Q: What does HSE06 on r2SCAN geometries give for F_i at the 30° Shockley partial in Si (Fd3̄m, no. 227) (Burgers vector 1/6⟨112⟩, line along ⟨110⟩, glide plane (111), core structure: glide set, with its core atoms paired along the line, one defect per 15.4 Å of line) (remark: the same calculation in r2SCAN missed its lab check)?
A: The defect–dislocation binding energy at E_F = E_V + 0.16 eV, positive for attraction is 0.77 eV and the defect–dislocation binding energy at E_F = E_V + 1.11 eV, positive for attraction is 1.28 eV.

Task: estimate the r2SCAN result for P on Si's site at the C core of the basal 90° Shockley partial in SiC (P63mc) (4H polytype, Burgers vector 1/3⟨1-100⟩, line along ⟨11-20⟩, glide plane (0001), core structure: glide set, with the double-period reconstruction, one defect per 12.3 Å of line) (remark: this method missed its lab check in Si).
Answer: defect–dislocation binding energy at E_F = E_V + 0.48 eV, positive for attraction 0.34 eV and defect–dislocation binding energy at E_F = E_V + 2.4 eV, positive for attraction 0.92 eV

Q: What does r2SCAN give for C-on-As substitution at the Ga-core perfect 60° dislocation of GaAs (F4̄3m, no. 216) (Burgers vector 1/2⟨110⟩, line along ⟨110⟩, glide plane (111), core structure: glide set, with a 5/7 ring and a single period, one defect per 16.0 Å of line) (remark: this method missed its lab check in Si; includes the potential of a charged line, which depends on the cell)?
A: The defect–dislocation binding energy for q = -1, positive for attraction is 0.69 eV.